DFT results

## bare W(110) surface, reaction Hf(OtBu)4 → C16H35HfO4* + H* (by C-H scission; Hf(OtBu)4 = tetrakis(tert-butoxo)hafnium) at a full inhibitor layer of butanethiol (bound by BuSH → C4H9S* + ½ H2; 6.1 per nm²), 10 Pa gas pressure, 1.48 nm² cell
transition-state theory on rev-vdW-DF2//r2SCAN+rVV10 results
remark: not checked against measurements; from a constrained structure, not a true saddle; the final products' energy is unknown; with estimated vibrations
log10 of the net rate per site in s⁻¹ at 150 °C, ignoring competing reactions: -80.6
log10 of the net rate per site in s⁻¹ at 250 °C, ignoring competing reactions: -66.6
log10 of the net rate per site in s⁻¹ at 350 °C, ignoring competing reactions: -57.0

## amorphous Al2O3 with 7.2 F per nm², reaction Ru(EtCp)2 → Ru(EtCp)* + EtCp* (Ru(EtCp)2 = bis(ethylcyclopentadienyl)ruthenium), 1.11 nm² cell, gas at 10 Pa
transition-state theory on optB88-vdW//r2SCAN+rVV10 results
remark: r2SCAN+rVV10 missed its lab check on sticking probabilities; an unconfirmed saddle; crowded by its periodic images; one patch of a glass that a learned potential made; the product can fall back, so it assumes a further step that takes 1 s; the saddle may be that of another motion; the slab has a lower form; with estimated vibrations
log10 of the net rate per site in s⁻¹ at 150 °C, ignoring competing reactions: -35.6
log10 of the net rate per site in s⁻¹ at 250 °C, ignoring competing reactions: -29.9
log10 of the net rate per site in s⁻¹ at 350 °C, ignoring competing reactions: -27.3
log10 of the net rate per site in s⁻¹ at 450 °C, ignoring competing reactions: -25.4

## clean TiN(100), reaction [C4H9S]* + MoO2Cl2 → Cl* + [C4H9S]MoO2Cl at a full inhibitor layer of butanethiol (bound by BuSH → C4H9S* + ½ H2; 5.6 per nm²), 1.78 nm² supercell
rev-vdW-DF2//r2SCAN+rVV10 results
remark: not checked against measurements; from a constrained structure, not a true saddle; the reference layer relaxed to a lower form; the top may be a constrained point on the way into the layer
ΔE‡ relative to the separated reactants: 1.29 eV

## amorphous HfO2 with 6.7 F per nm², reaction [C2H6N]* + MoO2Cl2 → Cl* + [C2H6N]MoO2Cl at a full inhibitor layer of (dimethylamino)trimethylsilane (bound by SiMe3(NMe2) + F* → C2H6N* + SiC3H9F; 2.5 per nm²), less one molecule per cell,, 1.19 nm² cell
HSE06-D3(BJ)//r2SCAN+rVV10 results
remark: not checked against measurements; one patch of a glass that a learned potential made; other bonds change too; the slab has a lower form
reaction energy from the separated reactants to the adsorbed products: -2.51 eV
overall reaction energy, separated reactants to separated products: -0.86 eV